Crystal  Symmetry  Method  Remark  Result
Ca3Cd(CO3)4  R32  HSE06 hybrid DFT  -  theoretical least direct gap 5.27 eV; theoretical band gap with spin-orbit coupling 5.27 eV
LiUCl4  I4_1/a, No. 88  HSE06 hybrid DFT  -  theoretical least direct gap 3.46 eV
Na3Sm2TmS6  C2/m, No. 12  HSE06 hybrid DFT  4f levels left out  theoretical least direct gap 3.51 eV
Cs3NaHg2H8  P-3m1, No. 164  r2SCAN meta-GGA  -  theoretical least direct gap 3.45 eV; theoretical band gap with spin-orbit coupling 3.37 eV